Simulation summary

cubic BiNiSe(100) (P213), NSP calculation by r²SCAN+rVV10 -> work function 4.48 eV
hexagonal CdGaNd (P63mc), spin-orbit: if heavy by DFT (r2SCAN) -> resistivity at 300 K of a square wire 8 nm wide in r2SCAN, with any correction for spin-orbit coupling 78.9 μΩ cm
orthorhombic AgKNa2O2 (Pnnm) by DFT (r2SCAN) -> formation energy -1.12 eV per atom
orthorhombic In4Rh2Sc5 (Pbam) by DFT (r2SCAN) -> shear modulus 48 GPa, Young's modulus 123 GPa
SrTeO3 (R-3), temperature: 300, mass of: Sr, mass: 40.1 by Boltzmann equation in r²SCAN, with Sr's mass set to 40.1 -> mean lattice thermal conductivity at 300 K by the Boltzmann equation in r2SCAN, with one element's mass changed 1.04 W/(m K), lattice thermal conductivity in its best direction at 300 K by the Boltzmann equation in r2SCAN, with one element's mass changed 1.09 W/(m K), lattice thermal conductivity in its worst direction at 300 K by the Boltzmann equation in r2SCAN, with one element's mass changed 1.01 W/(m K), ratio of the best direction's lattice thermal conductivity to the worst's at 300 K by the Boltzmann equation in r2SCAN, with one element's mass changed 1.09, mean lattice thermal conductivity with one isotope of each element at 300 K by the Boltzmann equation in r2SCAN, with one element's mass changed 1.04 W/(m K), mean width of the phonons, as a share of their frequency, at 300 K by the Boltzmann equation in r2SCAN, with one element's mass changed 5.34 %
rhombohedral Co7Pt6 (R-3m) by Meep, on r²SCAN -> wire-grid extinction ratio at 248 nm 22.1 dB, wire-grid transmittance at 248 nm 48 %
α-B2CuO6Sr2 by r²SCAN+U (remark: the magnetic order is undecided) -> largest atomic moment 0.68 μB, magnetisation 0.09 T, lead of parallel spins over the best other order 0.0 meV per magnetic atom
La2SnO2 (I4/mmm) by r²SCAN+rVV10 -> formation energy -2.78 eV per atom
orthorhombic La2Li2Si3(111) (Cmcm) by DFT (r2SCAN) -> surface energy 1.07 J/m²
orthorhombic Al2Pd5 (Ibam) by r²SCAN, from the optical spectrum -> plasma energy of the free electrons 4.61 eV
triclinic BaO16V8 (P-1) by r²SCAN+U -> formation energy -2.60 eV per atom
tetragonal Ca4O5Zn (I4) by Boltzmann equation in the hybrid HSE06 -> mean width of the phonons, as a share of their frequency, at 300 K by the Boltzmann equation in HSE06 13.53 %
orthorhombic AlZn2Zr2 (Cmmm) by DFT (r2SCAN) -> formation energy -0.43 eV per atom
monoclinic Co4Fe5Ge(310) (C2/m) by DFT (r2SCAN) -> work function 4.42 eV
orthorhombic CaCuO3Sr (Imm2) by r²SCAN+U -> lowest optical vibration at Γ 108 cm⁻¹
tetragonal GdO4Pd2 (I41/a) by DFT (r2SCAN) (remark: the magnetic order is undecided) -> largest atomic moment 6.88 μB, magnetisation 0.00 T, size of the spin polarisation at Fermi level 0.00 %, lead of parallel spins over the best other order -1 meV per magnetic atom
wurtz-kesterite Cu2S4SiZn by r²SCAN+rVV10 -> calculated least direct gap 2.16 eV; vs lab value: Cu2S4SiZn (wurtz-stannite, Pmn21): smallest direct gap 3.32 eV (300 K)
WMn2B4 (Immm), (112) surface by DFT (r2SCAN) -> surface energy 1.89 J/m²
Li3Sr3Ag (Imm2) by DFT (r2SCAN) -> root-mean-square Fermi velocity 4.94 10⁵ m/s, plasma frequency along a 3.13 eV, plasma frequency along b 3.71 eV, plasma frequency along c 3.31 eV
monoclinic Ca5O6Sr (C2/m) by DFT (r2SCAN) -> formation energy -3.17 eV per atom
La3Ga3Al (Imm2) by r²SCAN+rVV10, for the best-conducting or the mean polarisation (remark: above a zero of ε1 at 0.39 eV that is too damped to count) -> energy of the lowest plasmon for the best-conducting or the mean polarisation 12.59 eV
monoclinic Ag2HgSe2SiTe2 (C2) by r²SCAN+rVV10 -> density 6.45 g/cm³, energy above competing phases 67 meV/atom, cohesive energy 2.98 eV/atom
orthorhombic NPbTi3 (Cmcm) by DFT (r2SCAN) -> shear modulus 55 GPa, Young's modulus 144 GPa
hexagonal CuPb3Zr5 (P63/mcm) by the bands' velocities (r²SCAN, with PBEsol's spin-orbit correction) -> plasma energy in r2SCAN 2.61 eV
orthorhombic InLa3O6 (Cmc21) by DFT (r2SCAN) -> formation energy -3.22 eV per atom
tetragonal GeO8Zr3 (I-42m) by DFT (r2SCAN) -> lattice thermal conductivity in its best direction at 600 K by the Boltzmann equation in r2SCAN 2.79 W/(m K)
Ca2Sb2S5 (P21/c) by r²SCAN+rVV10 -> bulk modulus 38 GPa
tetragonal Be3Ti5 (P4/mmm) by DFT (r2SCAN) -> formation energy -0.09 eV per atom
tetragonal ordered Mg0.25Cd0.25Zn0.5Te (I-42m) by Boltzmann equation in r²SCAN+rVV10 -> share of the lattice thermal conductivity that is tunnelling between modes at 300 K by the Boltzmann equation in r2SCAN 1.43 %, ratio of the best direction's lattice thermal conductivity to the worst's at 300 K by the Boltzmann equation in r2SCAN 1.13, lattice thermal conductivity in r2SCAN with dispersion forces at 300 K in the worst direction 5.77 W/(m K), mean width of the phonons, as a share of their frequency, at 300 K by the Boltzmann equation in r2SCAN 1.15 %, mean lattice thermal conductivity at 300 K by the Boltzmann equation in r2SCAN 6.25 W/(m K)
orthorhombic STeY (Cmcm) by r²SCAN, intrinsic part, bands filled at 300 K -> spin Hall conductivity in r2SCAN with the spin along its own flow 20 ħ/e S/cm, spin Hall conductivity in r2SCAN 9 ħ/e S/cm
monoclinic Ca2GaGeN (P21/m) by r²SCAN+rVV10 -> shear modulus 44 GPa, Young's modulus 108 GPa
NaFeO2 (P41212) by r²SCAN+U -> shear modulus 22 GPa, Young's modulus 61 GPa